At the WC level, HfRuIrTl in F-43m shows a formation enthalpy of -0.30 eV atom⁻¹.